Computed values

Within hybrid DFT (HSE06), monoclinic Ag3AlGa2O6 (C2/m, no. 12) is found to have a calculated band gap of 2.35 eV.